Simulation summary

Formula & Space group & Case & Theory & Remark & Result \\
\hline
Al3GaO6 & R-3 & +1% biaxial strain in the (0001) plane & PET-MAD-S 1.6 (machine-learned potential) & - & volume 8.9 Å³/atom \\
cubic CrKCsF6 & F-43m & - & LDA & - & ΔH_f -2.91 eV atom⁻¹ \\
Sc3AlN4 & Pm & on the lattice of In3AlN4 & PBEsol & - & Θ_D (elastic) 578.4 K \\
hexagonal AgPt & P63/mmc & - & PBEsol & - & volume 15.6 Å³/atom \\
tetragonal TiW2Ta2C5 & I4/mmm & - & r²SCAN & - & electronic DOS in a window of about ±0.2 eV centered on the Fermi energy 0.364 states/eV per atom \\
rhombohedral ordered Al0.5In0.5GaS3 & R3 & +3% [11-20] uniaxial strain, lateral dimensions fixed & r²SCAN & - & calculated energy gap 1.42 eV \\
Ga2AlAs3 & P3m1 & - & GW (G0W0@LDA) & - & calculated E_g (direct) 1.207 eV \\
monoclinic InScSi2O7 & C2 & - & PBE & - & directionally averaged hole effective mass (harmonic mean) 2.427 mₑ \\
trigonal Nb4BPTe2 & P-3m1 & under biaxial strain of -1.5% in the (0001) plane & PBE & - & cell parameter a 3.553 Å; c-axis length 13.08 Å; density 7.761 g/cm3; average nearest-neighbor distance ⟨d_NN⟩ 2.502 Å; minimum distance from P to its nearest neighbors 2.416 Å; distance from phosphorus to the furthest atom in its first coordination sphere 2.416 Å \\
monoclinic AuSbS2 & C2/m & - & PBE & doubtful & average Fermi velocity 7.905 10⁵ m/s \\
monoclinic ordered Ga1.5Al0.5O3 & Cm & under biaxial strain of -1% in the (010) plane & GFN1-xTB (tight binding) & - & strain energy 1.746 meV/atom; mean in-plane stress (negative in compression) -2.566 GPa \\
monoclinic YNaC2O6 & C2 & - & PBE & doubtful & effective mass of electrons 2.07 mₑ \\